Calculated properties

1. Au4In2Sb (R-3m), (11-20) surface, 9.0 Å film: PBEsol γ_surf 0.61 J m⁻²
2. IrPd3 (I4/mmm), (100) surface, 3.9 Å film: PET-MAD-S 1.6 (machine-learned potential) γ_surf 1.90 J m⁻²
3. Mn6Co5Pt (Immm), (001) surface, 6.1 Å film: HSE06 (remark: doubtful: it includes the strain energy of another functional's geometry) γ_surf 1.33 J m⁻²
4. cubic magnesium silicide(311) surface, 5.7 Å film: HSE12s (remark: doubtful: it includes the strain energy of another functional's geometry) γ_surf 1.27 J m⁻²
5. ruthenium zinc silicide (RuZn2Si) (P6_3/mmc), (10-10) facet, 6.9 Å film: PET-OMat-S (machine-learned potential) γ_surf 1.74 J m⁻²
6. BaCaZn (P4/nmm), (100) surface, 9.6 Å film: PBEsol γ_surf 0.64 J m⁻²
7. intermetallic Y2MnGa3(10-10) surface (P6_3/mmc), 9.5 Å film: MACE-MPA-0 (machine-learned potential) γ_surf 1.09 J m⁻²
8. HfZrN2 (Pmmn), (100) surface, 14.1 Å film: HSE06 (remark: doubtful: it includes the strain energy of another functional's geometry) γ_surf 2.61 J m⁻²
9. intermetallic YTiIr2Al(100) surface (I-4m2), 4.0 Å film: r2SCAN+SOC γ_surf 1.77 J m⁻²
10. zirconium palladium hydride (Zr2PdH2) (I4/mmm), (100) facet, 4.7 Å film: r2SCAN γ_surf 1.78 J m⁻²
11. intermetallic YScAgCu(110) surface (P4mm), 7.2 Å film: r2SCAN+SOC (remark: doubtful: it includes the strain energy of another functional's geometry) γ_surf 1.19 J m⁻²
12. CaMgTaN3 (P21/m), (100) surface, 11.5 Å film: BEEF-vdW (remark: doubtful: it includes the strain energy of another functional's geometry) γ_surf 2.04 J m⁻²